## MgZnSSe [P63mc, #186]
HSE06 results
computed maximum bandgap in the neighbourhood of the Fermi energy: 3.110 eV
computed occupied-unoccupied gap: 3.110 eV

## Ca3RhCu [Pmmn]
PET-OMat-S (machine-learned potential) results
wavenumber of the lowest-lying optical phonon at the Brillouin zone centre (negative if imaginary): 49.61 cm-1

## SrMg5TeSe5 [P1, #1]
HSE06 results
ρ: 4.393 g cm⁻³
mean nearest-neighbor separation: 2.718 angstrom
unit cell dimension a: 6.942 angstrom
b-axis length: 6.957 angstrom
c: 6.976 angstrom
average bond length from Te to its 6 closest atoms: 2.955 angstrom

## YNiAlGa [Cmc21]
LDA results
D(E) averaged from about 0.4 eV below to about 0.4 eV above EF: 0.450 states/eV per atom

## RhCo2NiAl4 [R-3m], (10-10) surface, 4.7 Å film
PBEsol results
remark: doubtful
surface energy σ: 2.44 J/m²

## PdAgF4 [P21/c], (001) surface, 5.6 Å film
r²SCAN+SOC results
remark: doubtful: it includes the strain energy of another functional's geometry
surface energy σ: 0.41 J/m²

## Hf2S3Se [Pm, #6], two-dimensional structure, 2-layer-thick film
LDA results
ionisation energy: 6.15 eV

## beta-Y2Si2O7 [C2/m]
r²SCAN+D3(BJ)-ATM results
computed maximum bandgap in the neighbourhood of the Fermi energy: 5.483 eV
computed occupied-unoccupied gap: 5.483 eV

## Ru5Rh2Al7 [P2/m, #10], Ru-site Ag (site 2 of 3), 1/10 substitution
BEEF-vdW results
energy of substitution: 0.76 eV

## MgYAuCu [F-43m, #216], Au-site Pd, 1/8 substitution
r2SCAN results
energy of substitution: 0.08 eV

## Nb2MoWB2 [Pm, #6]
PBEsol results
D(E) averaged from about 0.4 eV below to about 0.4 eV above EF: 0.345 states/eV per atom
NbMoB–NbWB mixing energy (Cmcm endmembers as reference): -1.850 meV atom⁻¹

## NbWSi3C5 [P3m1, #156], neutral Si-site vacancy (site 3 of 3), periodic cell with 40 atoms
r2SCAN results
average outward movement of the atoms coordinating the defect site: 0.214 angstrom
maximum host-atom displacement Δr_max: 0.231 angstrom

## KTaN2 [I-42d, #122], (110) face, 8.2 Å slab
sX-LDA results
conduction band minimum below the vacuum level: 2.62 eV

## Pd2Ni [I4/mmm, #139], (001) face, 21.8 Å slab
LDA results
work function: 5.46 eV

## ScHfAg4 [P4/mmm, #123], (101) face, 13.0 Å slab
PBEsol results
work function: 4.47 eV

## WPt5Cu4 [P4/mmm, #123], (110) face, 7.8 Å slab
r2SCAN results
computed energy band gap: 0.00 eV